When an ordered MgSe$_{0.5}$Te$_{0.5}$(11$\bar{2}$0) slab (R$\bar{3}$m, rhombohedral) (12.1 Å film) is calculated with PBEsol+D4, the ionization energy is 4.81 eV.

We ran PBEsol+D3 on an ordered Rb$_{0.5}$Li$_{0.5}$Br(100) slab (Immm, orthorhombic) (4.3 Å film) and found that its ionization energy is 6.23 eV.